{"compound": "cubic spinel CdIn2O4", "system": "Sb-on-In substitution, 1 in every 8 substituted", "method": "r2SCAN", "unit-cell edge length a [angstrom]": 9.255, "average nearest-neighbor distance at the 6-coordinate dopant site [angstrom]": 2.239, "ΔV_atom/V_atom [%]": 1.767}
{"compound": "trigonal Zr3Co8In", "space_group": "P3m1, No. 156", "method": "r2SCAN", "unit-cell edge length a [angstrom]": 4.890, "cell length c [angstrom]": 8.080}